First-principles data

At the r2SCAN level, Ca3Y3MgS8 (space group R-3m) shows a minimum magnesium–sulfur bond distance d_min of 2.66 angstrom, a minimum yttrium–sulfur bond distance d_min of 2.75 angstrom and a minimum calcium–sulfur bond distance d_min of 2.81 angstrom.
At the r²SCAN+rVV10 level, C10H8CoN2O6V2 (space group P-1) shows a minimum hydrogen–carbon bond distance d_min of 1.08 angstrom, a minimum nitrogen–carbon bond distance d_min of 1.34 angstrom, a C–C nearest-neighbor distance of 1.38 angstrom, a minimum vanadium–oxygen bond distance d_min of 1.61 angstrom and a minimum cobalt–oxygen bond distance d_min of 1.92 angstrom.
According to r²SCAN+rVV10, Sr5Bi3N (space group I4/mcm) has a minimum strontium–nitrogen bond distance d_min of 2.35 angstrom, a Bi–Bi nearest-neighbor distance of 3.09 angstrom and a minimum strontium–bismuth bond distance d_min of 3.38 angstrom.
According to r2SCAN, Nb2V3Mo6 (space group C2/m) has a Mo–Mo nearest-neighbor distance of 2.63 angstrom, a minimum vanadium–molybdenum bond distance d_min of 2.65 angstrom and a minimum niobium–vanadium bond distance d_min of 2.72 angstrom.
According to r²SCAN+U, Ca2NiRhO6 (space group C2/m) has a minimum rhodium–oxygen bond distance d_min of 1.92 angstrom, a minimum nickel–oxygen bond distance d_min of 2.00 angstrom and a minimum calcium–oxygen bond distance d_min of 2.29 angstrom.
According to r²SCAN+rVV10, Ac2Rh (space group R-3m) has a minimum actinium–rhodium bond distance d_min of 2.96 angstrom.
At the r2SCAN level, Ca3AgAl3Ge2 (space group P-62m) shows a minimum aluminum–germanium bond distance d_min of 2.73 angstrom, a minimum silver–aluminum bond distance d_min of 2.78 angstrom and a minimum calcium–silver bond distance d_min of 3.00 angstrom.
At the r²SCAN+rVV10 level, K3Cu3Ta2S8 (space group C2/c) shows a minimum tantalum–sulfur bond distance d_min of 2.26 angstrom, a minimum copper–sulfur bond distance d_min of 2.32 angstrom and a minimum potassium–sulfur bond distance d_min of 3.17 angstrom.
At the r2SCAN level, Mg2Co12P7 (space group P-6) shows a minimum cobalt–phosphorus bond distance d_min of 2.11 angstrom and a minimum magnesium–phosphorus bond distance d_min of 2.72 angstrom.
At the r2SCAN level, Nb2MnPt3 (space group Cmmm) shows a minimum niobium–manganese bond distance d_min of 2.79 angstrom and a Pt–Pt nearest-neighbor distance of 2.79 angstrom.
At the r²SCAN+rVV10 level, MgTcCl6 (space group C2/m) shows a minimum technetium–chlorine bond distance d_min of 2.34 angstrom and a minimum magnesium–chlorine bond distance d_min of 2.46 angstrom.
At the r2SCAN level, SrCd2P2 (space group P-3m1) shows a minimum cadmium–phosphorus bond distance d_min of 2.64 angstrom and a minimum strontium–phosphorus bond distance d_min of 3.13 angstrom.
According to r2SCAN, Sc2CrInC (space group P4/mmm) has a minimum chromium–carbon bond distance d_min of 2.06 angstrom, a minimum scandium–carbon bond distance d_min of 2.27 angstrom and a minimum scandium–indium bond distance d_min of 3.07 angstrom.
According to r2SCAN, Sc5Ru4Ga (space group P4/mmm) has a minimum scandium–ruthenium bond distance d_min of 2.70 angstrom and a minimum scandium–gallium bond distance d_min of 2.91 angstrom.
According to r²SCAN+rVV10, C12H8Cl4N2 (space group C2/c) has a minimum hydrogen–nitrogen bond distance d_min of 1.01 angstrom, a minimum carbon–hydrogen bond distance d_min of 1.08 angstrom, a minimum carbon–nitrogen bond distance d_min of 1.37 angstrom, a C–C nearest-neighbor distance of 1.38 angstrom and a minimum carbon–chlorine bond distance d_min of 1.74 angstrom.
According to r2SCAN, ZrFeIrIn (space group F-43m) has a minimum iron–indium bond distance d_min of 2.80 angstrom, a minimum zirconium–iron bond distance d_min of 2.80 angstrom and a minimum zirconium–iridium bond distance d_min of 2.80 angstrom.
At the r2SCAN level, Ba6RhPd (space group P-31c) shows a minimum barium–rhodium bond distance d_min of 3.09 angstrom and a minimum barium–palladium bond distance d_min of 3.21 angstrom.
At the r²SCAN+rVV10 level, Rb2PdBr3Cl (space group Amm2) shows a minimum palladium–chlorine bond distance d_min of 2.34 angstrom, a minimum palladium–bromine bond distance d_min of 2.44 angstrom and a minimum rubidium–chlorine bond distance d_min of 3.31 angstrom.
According to r²SCAN+rVV10, HgNp2Cl6 (space group C2/m) has a minimum neptunium–chlorine bond distance d_min of 2.74 angstrom and a minimum mercury–chlorine bond distance d_min of 3.33 angstrom.
At the r2SCAN level, SrCu2GaAl (space group P4/nmm) shows a minimum copper–aluminum bond distance d_min of 2.46 angstrom, a minimum copper–gallium bond distance d_min of 2.53 angstrom and a minimum strontium–copper bond distance d_min of 3.29 angstrom.
According to r2SCAN, ThFe5 (space group P6/mmm) has a Fe–Fe nearest-neighbor distance of 2.51 angstrom and a minimum thorium–iron bond distance d_min of 2.94 angstrom.
According to r2SCAN, Cu7Ag (space group P-1) has a Cu–Cu nearest-neighbor distance of 2.50 angstrom and a minimum copper–silver bond distance d_min of 2.60 angstrom.
At the r²SCAN+rVV10 level, Ba2GaSnAs (space group P21/m) shows a minimum gallium–arsenic bond distance d_min of 2.38 angstrom, a minimum gallium–tin bond distance d_min of 2.71 angstrom and a minimum barium–arsenic bond distance d_min of 3.13 angstrom.
According to r2SCAN, La2RuPt3Ga4 (space group P-4m2) has a minimum platinum–gallium bond distance d_min of 2.51 angstrom, a minimum ruthenium–gallium bond distance d_min of 2.51 angstrom and a minimum lanthanum–ruthenium bond distance d_min of 3.28 angstrom.
At the r2SCAN level, ThGaAl (space group P-6m2) shows a minimum gallium–aluminum bond distance d_min of 2.48 angstrom and a minimum thorium–aluminum bond distance d_min of 3.27 angstrom.
According to r²SCAN+U, Ag4Ni3Sb2O10 (space group C2/m) has a minimum antimony–oxygen bond distance d_min of 1.98 angstrom, a minimum nickel–oxygen bond distance d_min of 2.07 angstrom and a minimum silver–oxygen bond distance d_min of 2.09 angstrom.
According to r2SCAN, Y6In5Ga (space group Cmmm) has a minimum yttrium–gallium bond distance d_min of 3.16 angstrom and a minimum yttrium–indium bond distance d_min of 3.18 angstrom.
At the r2SCAN level, Ba2LuNpO6 (space group Fm-3m) shows a minimum neptunium–oxygen bond distance d_min of 2.13 angstrom, a minimum lutetium–oxygen bond distance d_min of 2.19 angstrom and a minimum barium–oxygen bond distance d_min of 3.06 angstrom.
According to r2SCAN, Pd6Au5Bi (space group Immm) has a minimum palladium–gold bond distance d_min of 2.75 angstrom and a minimum palladium–bismuth bond distance d_min of 2.78 angstrom.
At the r²SCAN+rVV10 level, SeBr2Cl3F6 (space group C2/m) shows a minimum selenium–fluorine bond distance d_min of 1.70 angstrom and a minimum bromine–chlorine bond distance d_min of 2.48 angstrom.
At the r2SCAN level, Pt2Ag4Au3 (space group P-1) shows a Pt–Pt nearest-neighbor distance of 2.82 angstrom, an Ag–Ag nearest-neighbor distance of 2.84 angstrom, a minimum silver–gold bond distance d_min of 2.85 angstrom and a minimum platinum–gold bond distance d_min of 2.86 angstrom.
According to r²SCAN+rVV10, InSn2Te3 (space group P-3m1) has a minimum indium–tellurium bond distance d_min of 3.13 angstrom and a minimum tin–tellurium bond distance d_min of 3.13 angstrom.